DFT results

Compound, Space group, Case, Method, Remark, Result, experiment
hexagonal Y3Rh2Au3, P-62m, -, HLE17, -, calculated band-gap energy 0.0 eV, -
orthorhombic Rh6Zn5B, Immm, -, MACE-MPA-0 (machine-learned potential), -, volume per atom 13 Å^3/atom, -
monoclinic CsAsF4, C2, "(100) face, thickness t = 15.2 Å", r2SCAN-L, -, calculated band-gap energy 4.9 eV, -
rhombohedral PbSnSe2, R3m, "two-dimensional (2D) nanosheet, 1 ML", HISS, doubtful, electron affinity (EA) 5.1 eV, -
cubic RhNiCuGa, F-43m, "(110) face, thickness t = 4.1 Å", HSE06, doubtful, work function φ 4.8 eV, -
rhombohedral LaNiSi2, R-3m, "(11-20) face, thickness t = 7.8 Å", LDA, -, calculated band-gap energy 0.0 eV, -
orthorhombic B2NP, Pmc21, "(110) face, thickness t = 5.0 Å", PBEsol+D3(BJ), -, ionisation energy 5.5 eV, -
monoclinic InAlPSb, Cc, "(010) face, thickness t = 17.0 Å", PET-OMat-S (machine-learned potential), -, surface energy per unit area 0.5 J/m2, -
Sc2InN3, Pmmm, "Cd substituting for In, 1 in 4", r2SCAN, -, a 3.226 angstrom; lattice constant b 4.565 angstrom; unit cell dimension c 9.658 angstrom; avg. dopant–NN distance (6 neighbors) 2.354 angstrom; atomic volume change ΔΩ/Ω_0 0.325 %, -
triclinic Hf3ZrO, P1, "N_O defect (next to 5 Hf and 1 Zr), substitution level 1/6", HSE06, -, substitution energy E_sub 1.5 eV, -
tetragonal Cs3NbO8, I-42m, "F_i (q = 0) defect, 24-site supercell, all Δμ = 0 relative to the elemental phases", SevenNet-l3i5 (machine-learned potential), -, formation energy E_f -2.1 eV, -
trigonal Au2Cu2Sn3Bi, P3m1, -, PBEsol, -, "elastic stiffness constant C33 160.8 GPa; elastic stiffness constant C44 37.78 GPa; Poisson's ratio (Voigt–Reuss–Hill average) 0.356; speed of sound (longitudinal, polycrystalline) 3.440 km/s; aggregate shear-wave velocity V_S 1.625 km/s; θ_D^el 197.1 K", -
beta-Lu2Si2O7, -, "Hf_Lu defect, substitution level 1/6", r2SCAN, -, total spin moment m_s of the cell 1 Bohr magnetons, -
tetragonal TaCu3, P4/mmm, "V_Cu (q = 0) defect (8-fold site), in the copper-rich limit, using a cell of 32 atoms", HSE06, doubtful: it includes the strain energy of another functional's geometry, formation energy E_f 0.9 eV, -
Ta3NbMn2, P4/mmm, "(101) surface, 11.7 Å film", HSE06, doubtful: it includes the strain energy of another functional's geometry, surface energy per unit area 3.3 J/m2, -
cubic Ti4Au4Al3Tl, P-43m, -, HISS, -, volume per atom 19 Å^3/atom, -
orthorhombic YAgS2, Pnma, "Y_i (q = 0) defect, 32-site supercell, all Δμ = 0 relative to the elemental phases", OFR2, doubtful: it includes the strain energy of another functional's geometry, formation energy E_f -0.5 eV, -
monoclinic Si, P21/m, "V_Si (q = 0) defect (site 3 of 9), supercell size: 36 atoms", r2SCAN, "doubtful: the cell, or its vacuum, may be too small for this result", calculated largest eigenvalue gap in the neighborhood of the Fermi level 0.826 eV; calculated occupied-unoccupied gap 0.826 eV, "undoped Si (diamond structure, Fd-3m): band gap = 1.12 eV"
trigonal AlGeO3, P-31m, -, TASK, -, calculated band-gap energy 4.9 eV, -
trigonal HfTiAsP, P-3m1, "Ge_As defect, substitution level 1/8", HISS, -, electronic density of states near the Fermi level (within about 0.4 eV) 0.248 states/eV per atom, -
trigonal CaScCu2Ge2, P-3m1, "Cu_Sc (q = 0) defect, supercell size: 24 atoms", BEEF-vdW, -, electronic density of states near the Fermi level (within about 0.4 eV) 0.402 states/eV per atom, -
Sc3RhGa2, P4/mmm, "neutral Ga vacancy, 24-atom cell, from the pure elements", r2SCAN+SOC, doubtful: it includes the strain energy of another functional's geometry, formation energy E_f 1.4 eV, -
tetragonal Sr4Au3Bi, I4/mmm, "Ag_Au defect (site 1 of 2), substitution level 1/15", r2SCAN+rVV10, -, electronic density of states near the Fermi level (within about 0.4 eV) 0.459 states/eV per atom, -
Mg4Se2I3Br, Cm, -, r2SCAN+D3(BJ), -, density ρ 4.357 g/cm3; average distance from each atom to its closest neighbor 2.771 angstrom; a 21.16 angstrom; lattice constant b 3.971 angstrom; unit cell dimension c 6.863 angstrom; β angle of the conventional unit cell 108.9 deg, -